DFT results

At the rev-vdW-DF2 level, the reaction MoH2Cp2* → MoHCp2* + H* on Mo/Si-terminated tetragonal MoSi2(110) (remark: this method missed its lab check) shows an energy barrier for the surface reaction from the adsorbed initial state of 0.34 eV and a saddle-point energy with respect to the gaseous reactant of -2.48 eV. According to r²SCAN+rVV10//rev-vdW-DF2, the elementary step BH2N(C(CH3)(NCH3))(CH3)* → BHN(C(CH3)(NCH3))(CH3)* + H* on the (10-11) surface of ruthenium (remark: the same calculation in rev-vdW-DF2 missed its lab check; a lower, chelated state may have been missed) has an energy barrier for the surface reaction from the adsorbed initial state of 0.16 eV. According to rev-vdW-DF2, the reaction Ir(hfac)(CO)2* → Ir(CO)2* + hfac* on Ir(211) precovered with 5.5 H per nm² (1.82 nm² cell, hfac: hexafluoroacetylacetonate) (remark: this method missed its lab check on clean surfaces' barriers) has an energy barrier for the surface reaction from the adsorbed initial state of 0.27 eV, a saddle-point energy with respect to the gaseous reactant of -2.62 eV and a transition-state destabilisation relative to the clean surface, both energies referenced to the gas (positive = less stable) of 1.28 eV. According to optB88-vdW//rev-vdW-DF2, *CH3CH(CH3)OH → *CH3CH(CH2)OH + *H on PF3*-precovered Mo(110), 3.6 PF3* nm⁻² (lateral cell area: 1.12 nm²) (remark: the same calculation in rev-vdW-DF2 missed its lab check on clean surfaces' barriers) has an energy barrier for the surface reaction from the adsorbed initial state of 0.71 eV and a transition-state destabilisation relative to the clean surface, both energies referenced to the gas (positive = less stable) of -0.52 eV. According to r²SCAN+rVV10//rev-vdW-DF2, the reaction HfCp2Cl2* → HfCpCl2* + (Cp)* on Hf/N-terminated HfN(100) (remark: the same calculation in rev-vdW-DF2 missed its lab check; DFT didn't follow the whole path) has an energy barrier for the surface reaction from the adsorbed initial state of 0.02 eV and a saddle-point energy with respect to the gaseous reactant of -2.25 eV. According to r²SCAN+rVV10//rev-vdW-DF2, the reaction Ni(acac)* → Ni* + acac* on Al-terminated Ni2Al3(10-11) (acac: acetylacetonate) (remark: the same calculation in rev-vdW-DF2 missed its lab check; the barrier may be too low, as DFT didn't follow the whole path; the barrier may be far too high, as the path may not begin at the reactant's lowest pose; an earlier saddle may be higher) has an energy barrier for the surface reaction from the adsorbed initial state of 1.16 eV. At the r²SCAN+rVV10//rev-vdW-DF2 level, the reaction SiHN(C(CH3)(NCH3))(CH3)* → SiN(C(CH3)(NCH3))(CH3)* + H* on Co/Si-terminated CoSi2(110) (remark: the same calculation in rev-vdW-DF2 missed its lab check) shows an energy barrier for the surface reaction from the adsorbed initial state of 0.77 eV. According to rev-vdW-DF2, CH2CNH* → CH2CN* + H* on Al/Ru-terminated RuAl(110) (remark: this method missed its lab check) has an energy barrier for the surface reaction from the adsorbed initial state of 1.30 eV and a saddle-point energy with respect to the gaseous reactant of -1.30 eV. According to rev-vdW-DF2, the reaction Ta(CH3NCH2)(N(CH3)2)4* → Ta(N(CH3)2)4* + CH3NCH2* on N-terminated ε-TaN(10-11) (remark: this method missed its lab check) has an energy barrier for the surface reaction from the adsorbed initial state of 0.26 eV. According to r²SCAN+rVV10//rev-vdW-DF2, the reaction Cu(dmap)2* → Cu(CH3N(CH3)CH2C(CH3)O)(dmap)* + H* on Al-terminated θ-CuAl2(001) precovered with 16.4 H per nm² (1.83 nm² cell, dmap: 1-dimethylamino-2-propoxide) (remark: the same calculation in rev-vdW-DF2 missed its lab check on clean surfaces' barriers; the surface itself rearranges; a bond is so stretched that an adsorbate may be little more than its pieces; the layer rearranges into a higher form than its reference, and a lower one may exist; an adsorbed state may be short-lived; it may split as it lands; the saddle has no imaginary mode on a rigid slab; may include a further rebuilding of the surface) has an energy barrier for the surface reaction from the adsorbed initial state of 2.05 eV. At the rev-vdW-DF2 level, the HCOOH* → COOH* + H* step on rhodium(111) carrying 2.5 preadsorbed N,N'-dimethylacetamidinate (Me-amd) ligands per nm² (1.57 nm² cell, Me-amd: N,N'-dimethylacetamidinate) (remark: this method missed its lab check on clean surfaces' barriers; the barrier may be too high, as the path starts above the reactants' lowest state) shows an energy barrier for the surface reaction from the adsorbed initial state of 0.40 eV and a transition-state energy relative to the separately adsorbed products of 1.11 eV. At the RPBE//rev-vdW-DF2 level, Cl loss from adsorbed RhCl3 to give RhCl2* and Cl* on the Al/Rh termination of RhAl(110) after preadsorption of 7.9 CH3/nm² (lateral cell area: 1.01 nm²) (remark: an adsorbed state may be short-lived; the reactant is unbound in this method, so this means little) shows an energy barrier for the surface reaction from the adsorbed initial state of 0.27 eV. According to rev-vdW-DF2, the reaction iPr-amd* → CH3CH(CH3)NCCH3* + CH3CH(CH3)N* on Al-terminated NiAl(100) (iPr-amd: N,N'-diisopropylacetamidinate) (remark: this method missed its lab check) has an energy barrier for the surface reaction from the adsorbed initial state of 0.20 eV. According to RPBE//rev-vdW-DF2, the reaction Al(CH3CH(CH2)CH3)3* → Al(CH3CH(CH2)CH3)2* + CH3CH(CH2)CH3* on Al/Sc-terminated Al3Sc(111) precovered with 5.4 I per nm² (2.03 nm² cell) (remark: the saddle has no imaginary mode on a rigid slab; the reactant is unbound in this method, so this means little) has an energy barrier for the surface reaction from the adsorbed initial state of 1.61 eV. At the r²SCAN+rVV10//rev-vdW-DF2 level, ligand dissociation Ti(CH3C(CH3)O)* → Ti* + CH3C(CH3)O* on the mixed Si/Ti-terminated (0001) face of Ti5Si3 (remark: the same calculation in rev-vdW-DF2 missed its lab check; run without spin, with rev-vdW-DF2's change with spin added) shows an energy barrier for the surface reaction from the adsorbed initial state of 0.59 eV. According to RPBE//rev-vdW-DF2, the reaction Zr(CH3C(CH2)CH3)CpCl2* → ZrCpCl2* + CH3C(CH2)CH3* on Al-terminated D023-ZrAl3(110) (remark: a bond is so stretched that an adsorbate may be little more than its pieces) has an energy barrier for the surface reaction from the adsorbed initial state of 0.14 eV. At the optB88-vdW//rev-vdW-DF2 level, the surface step Al(N(CH3)2)2(EtCp)(a) → Al(N(CH3)2)2(a) + EtCp(a) on Al/Co-terminated CoAl (110) (remark: the same calculation in rev-vdW-DF2 missed its lab check; an adsorbate's ring lies on the surface, and has nearly left its metal) shows an energy barrier for the surface reaction from the adsorbed initial state of 0.41 eV. According to RPBE//rev-vdW-DF2, SiBr2* → SiBr* + Br* on the Si-terminated Mo5Si3(110) surface has an energy barrier for the surface reaction from the adsorbed initial state of 0.63 eV and a saddle-point energy with respect to the gaseous reactant of -1.17 eV. According to rev-vdW-DF2, the reaction Ti(CH3)2Cp2* → Ti(cyclo[CCHCHCHCH])(CH3)2(Cp)* + H* on Si-terminated C54-TiSi2(111) precovered with 7.7 CH3 per nm² (1.82 nm² cell) (remark: this method missed its lab check on clean surfaces' barriers; the surface itself rearranges) has an energy barrier for the surface reaction from the adsorbed initial state of 2.70 eV and a saddle-point energy with respect to the gaseous reactant of 2.13 eV. According to optB88-vdW//rev-vdW-DF2, Cl loss from SiH3Cl* to give SiH3* and Cl* on the Si-terminated (112) facet of tetragonal-phase WSi2 already carrying 16.9 F adatoms per nm² (lateral cell area: 1.24 nm²) (remark: the same calculation in rev-vdW-DF2 missed its lab check on clean surfaces' barriers; the surface itself rearranges; the layer has a lower arrangement that the search missed; the layer rearranges into a higher form than its reference, and a lower one may exist; may include a further rebuilding of the surface) has an energy barrier for the surface reaction from the adsorbed initial state of 4.05 eV. According to optB88-vdW//rev-vdW-DF2, the reaction SiH2Cl2* → SiHCl2* + H* on Si-terminated IrSi(011) (axes b < a < c) precovered with 2.5 CH2CHCH2 per nm² (lateral cell area: 1.57 nm²) (remark: the same calculation in rev-vdW-DF2 missed its lab check on clean surfaces' barriers) has an energy barrier for the surface reaction from the adsorbed initial state of 0.79 eV, a transition-state energy relative to the separately adsorbed products of 2.04 eV, a saddle-point energy with respect to the gaseous reactant of 0.30 eV and a transition-state destabilisation relative to the clean surface, both energies referenced to the gas (positive = less stable) of 0.70 eV. At the rev-vdW-DF2 level, the reaction Zr(CH2)(CH3)Cp2* → Zr(CH3)Cp2* + CH2* on Si-terminated ZrSi2(021) (axes c < a < b) (remark: this method missed its lab check) shows an energy barrier for the surface reaction from the adsorbed initial state of 0.45 eV. At the optB88-vdW//rev-vdW-DF2 level, SiH3OCH3* → SiH2OCH3* + H* on Si-terminated HfSi(210) (b < c < a) (remark: the same calculation in rev-vdW-DF2 missed its lab check) shows an energy barrier for the surface reaction from the adsorbed initial state of 0.16 eV and a saddle-point energy with respect to the gaseous reactant of -1.48 eV. According to rev-vdW-DF2, *SiH3N(CH3)2 decomposition to *N(CH3)2 + *SiH3 over the Si-terminated (110) facet of Mo3Si already covered by 17.7 Mo adatoms per nm² (lateral cell area: 1.35 nm²) (remark: this method missed its lab check on clean surfaces' barriers; it may split as it lands; further bonds break past the saddle) has an energy barrier for the surface reaction from the adsorbed initial state of 0.17 eV. According to rev-vdW-DF2, SiH3Cl* → SiH3* + Cl* on Si-terminated PtSi(011) (b < a < c) with 17.7 Pt nm⁻² preadsorbed (lateral cell area: 1.58 nm²) (remark: this method missed its lab check on clean surfaces' barriers; an adsorbed state may be short-lived; it may split as it lands; the path may rise further; only an estimate, as no saddle converged; further bonds break past the saddle; the top lies below the separated reactants or products) has an energy barrier for the surface reaction from the adsorbed initial state of -0.04 eV. According to RPBE//rev-vdW-DF2, the reaction Ni(iPr-amd)2* → Ni(CH3CH(CH3)NC(CH2)NCH(CH3)CH3)(iPr-amd)* + H* on Ni/Si-terminated NiSi(111) precovered with 1.3 N(CH3)2 per nm² (1.54 nm² cell, iPr-amd: N,N'-diisopropylacetamidinate) (remark: the layer rearranges into a higher form than its reference, and a lower one may exist; the reactant is unbound in this method, so this means little) has an energy barrier for the surface reaction from the adsorbed initial state of 1.35 eV. According to r²SCAN+rVV10//rev-vdW-DF2, the reaction CH3N(CH2)CHCH(O)N(CH3)CH3* → CH3N(CH)CHCH(O)N(CH3)CH3* + H* on Co(0001) (remark: the same calculation in rev-vdW-DF2 missed its lab check) has an energy barrier for the surface reaction from the adsorbed initial state of 0.47 eV.